First-principles data

Within optB86b-vdW, the (112̄0) face of KOsF₆ (potassium hexafluoroosmate(V)) (No. 148) (11.3-Å-thick slab) is found to have a calculated band gap of 0.95 eV.
The (11-20) surface of BaNbRhO6 (P312) (5.3 Å film) was studied in HSE06, where its calculated band gap equals 2.19 eV.
Sn₄CdTe₅ (No. 139) was studied in PET-OMat-S (machine-learned potential), where its elastic constant C44 equals 12.08 GPa, its Poisson's ratio (Hill average) equals 0.282, its longitudinal speed of sound in a polycrystal equals 3.260 km/s, its transverse speed of sound in a polycrystal equals 1.795 km/s and its elastic Debye temperature equals 187.5 K.
Within r2SCAN, RhPdBi4 (P4/mmm) is found to have an elastic constant C33 of 131.3 GPa, an elastic constant C44 of 17.06 GPa, a Poisson's ratio (Hill average) of 0.374, a longitudinal speed of sound in a polycrystal of 3.235 km/s, a transverse speed of sound in a polycrystal of 1.453 km/s and an elastic Debye temperature of 165.5 K.
Within r2SCAN, CuAgLa₂ (No. 31) is found to have a density of states within about 0.2 eV of the Fermi level of 0.672 states/eV per atom.
Zr incorporated on the La sublattice (site 3 of 5) in GaIn₃La₁₂ (No. 123) (substitution level 1/24) was studied in PET-OMat-S (machine-learned potential), where its substitution energy equals 0.50 eV.
YAlN2 (Pna21) was studied in mBEEF, where its hole mass (harmonic mean over directions) equals 1.124 m_e.
Within HSE06, a neutral B vacancy (next to 1 As and 3 Sb) in B₅PAs₃Sb (No. 160) (40-atom host supercell, chemical potentials taken from the elemental phases) (remark: doubtful: it includes the strain energy of another functional's geometry) is found to have a defect formation energy of 0.63 eV.
Within PBEsol, Li incorporated on the Zr sublattice in BaZrO₃ (barium zirconium oxide) (No. 140) (substitution level 1/6) is found to have a net spin moment of the cell of 3 μB and a largest spin moment on one atom of 0.390 μB.
Within PBEsol, Al₄Ni₂PtCo (No. 99) is found to have a lowest optical phonon at the zone centre (negative if imaginary) of 78.88 cm⁻¹.
Within PBEsol, the (110) face of RuCr₃ (No. 123) (4.0-Å-thick slab) (remark: doubtful) is found to have a calculated band gap of 0.00 eV. As measured, bulk RuCr3 (Cr3Si type, Pm-3n) has a band gap of 0 eV (a metal, no gap).
Au₁₂Ge (No. 204) was studied in PET-OMat-S (machine-learned potential), where its shear modulus (Hill average) equals 15.07 GPa, its Young's modulus (Hill average) equals 43.43 GPa, its elastic constant C11 equals 162.9 GPa, its elastic constant C12 equals 100.8 GPa, its elastic constant C44 equals 8.87 GPa and its Poisson's ratio (Hill average) equals 0.440.
Al incorporated on the Ge sublattice in Ru₄Hf₃Ge (No. 47) (substitution level 1/4) was studied in r2SCAN, where its substitution energy equals -1.21 eV.
A neutral Mg vacancy (site 2 of 2) in MgCrO4 (C2/m) (24-atom cell) was studied in HSE06, where its calculated widest gap near the Fermi level equals 1.646 eV, its calculated gap between filled and empty levels equals 1.646 eV, its net spin moment of the cell equals 2 μB and its largest spin moment on one atom equals 0.713 μB.
Lu incorporated on the Y sublattice in tetragonal yttrium dicarbide (substitution level 1/8) was studied in r2SCAN, where its density of states within about 0.4 eV of the Fermi level equals 0.247 states/eV per atom.
Ir incorporated on the Co sublattice in Pd₅Co (No. 155) (substitution level 1/4) was studied in PBEsol, where its density of states within about 0.4 eV of the Fermi level equals 1.482 states/eV per atom, its spin polarisation near the Fermi level equals -34.35 %, its net spin moment of the cell equals 13.43 μB and its largest spin moment on one atom equals 2.213 μB.
Within MACE-MPA-0 (machine-learned potential), NiNbGe (No. 62) is found to have an energy of formation of -0.51 eV per atom.
The (11-20) surface of La2RhSe (R-3m) (4.1 Å film) was studied in r2SCAN, where its work function equals 2.85 eV.
Ni incorporated on the Pt sublattice (site 2 of 2) in Pt₆WV (No. 187) (substitution level 1/18) was studied in r2SCAN, where its lattice constant a equals 5.470 Å, its lattice constant c equals 4.570 Å, its mean distance from the doped site to its 12 nearest neighbours equals 2.719 Å and its change in volume per atom equals -1.211 %.
Within optB88-vdW, InRh₃ (No. 59) is found to have a density of states within about 0.2 eV of the Fermi level of 1.090 states/eV per atom.
Rh incorporated on the Ir sublattice in B2 AlIr (No. 221) (substitution level 1/16) was studied in mBEEF, where its substitution energy equals -0.44 eV.
A neutral Nb vacancy in NbTa₂C₃ (No. 164) (48-atom host supercell, chemical potentials taken from the elemental phases) was studied in PBEsol (remark: doubtful), where its defect formation energy equals 4.87 eV.
Within LDA, a neutral N vacancy in Nb₂CN (No. 36) (32-site supercell) is found to have a density of states within about 0.4 eV of the Fermi level of 0.513 states/eV per atom.
ikunolite (Bi4S3) (R-3m) was studied in HSE12, where its density of states within about 0.4 eV of the Fermi level equals 0.122 states/eV per atom.